Calculated properties

Y$_2$In (space group P6$_3$/mmc), (11$\bar{2}$0) facet, Y$_2$In-terminated, with Y$_2$In beneath
functional: r2SCAN
vacuum work function: 3.4 eV

TlTi$_5$Se$_8$ (space group C2/m), (100) facet, Se-terminated, with Ti beneath
functional: r2SCAN
vacuum work function: 4.5 eV